First-principles data

compound & space group & system & theory & remark & result & measured \\
\hline
monoclinic Mg₂HgZnS₄ & Cm, #8 & with the lattice vectors of Mg₂HgZnSe₄ & GGA-PBE & - & theoretical VBM–CBM gap 1.2 eV & - \\
rock-salt NaF & Fm-3m & - & GGA-PBEsol & - & formation energy per atom -2.7 eV/atom & formation enthalpy = -136 kcal/mol (rock-salt) \\
tetragonal TaMoCo₆ & P4/mmm, #123 & - & GGA-PBEsol & - & formation energy per atom -0.2 eV/atom & - \\
Na2Mn2PAs & P4mm & spins ferromagnetic & r2SCAN meta-GGA & doubtful: it includes the strain energy of another functional's geometry & formation energy per atom -0.4 eV/atom & - \\
monoclinic NaAuBr₃ & C2/m, #12 & - & PET-MAD-S 1.6 (machine-learned potential) & - & cell volume per atom 30 Å³ per atom & - \\
tetragonal MnFeAl₂ & P4/mmm, #123 & - & PET-OMat-S (machine-learned potential) & - & second-order elastic constant C44 128.0 GPa; Poisson's ratio (Hill) 0.358; longitudinal sound velocity vl (polycrystalline) 5.997 km/s; S-wave velocity of the polycrystalline material 2.818 km/s; Debye temperature (elastic) 409.3 K & - \\
rhombohedral NiPt & R3̄m, #166 & (0001) plane strained biaxially by +1% & GGA-PBE & - & cell volume per atom 14 Å³ per atom & - \\
monoclinic HfSi₅N₈ & Pm, #6 & - & HSE06@PBE & - & theoretical Eg^dir 4.358 eV & - \\
cubic TaB & Fm3̄m, #225 & - & GGA-PBEsol & - & ρ 13.43 g/cm³; mean distance to the closest neighbouring atom 2.280 Å; a-axis lattice constant 4.561 Å; average B-site bond length (6 nearest neighbors) 2.280 Å & TaB (CrB type, Cmcm): density = 14.29 g/cm³ (X-ray) \\
monoclinic Ag & C2/m, #12 & (001) plane strained biaxially by -1.2% & GGA-PBE & - & a-axis lattice constant 4.063 Å; lattice constant b 4.119 Å; unit-cell parameter c 2.914 Å; ρ 10.16 g/cm³; mean distance to the closest neighbouring atom 2.893 Å; shortest Ag–neighbor distance in the first coordination shell 2.893 Å & unstrained Ag (cubic close-packed, Fm-3m): density = 10.5 g/cm³ \\
monoclinic GeSi₂O₆ & C2, #5 & (010) plane strained biaxially by +0.5% & GGA-PBE & doubtful & harmonic mean of the directional hole effective masses 3.500 m_0 & - \\
monoclinic HfZrO₄ & Pc, #7 & at 7.5 GPa & GGA-PBEsol & - & a-axis lattice constant 5.003 Å; lattice constant b 5.184 Å; unit-cell parameter c 5.116 Å; ρ 8.443 g/cm³; mean distance to the closest neighbouring atom 2.050 Å & - \\